formula  space group  method  remark  energy of mixing from V3MoO6 and Ta3MoO6 in the R3 structure [meV/atom]
TaV2MoO6  R3  r2SCAN  doubtful: the cell and its end members may not have kept one structure  8.462